DFT results

| Formula | System | Method | Bond distance d(O–H) for the H with the most positive atomic charge [angstrom] | Zero point energy E$_{ZP}$ [kJ mol⁻¹] | Number of atoms coordinated to Al |
|---|---|---|---|---|---|
| aqueous [Al(C4H5NO4)(H2O)3]⁺ | octahedral, singlet, ligand bound by 1 amine N and 2 carboxyl O; ligand, in any protonation state: iminodiacetate | B3LYP-D4/C-PCM with no outer waters | 0.973 | 472.5 | 6 |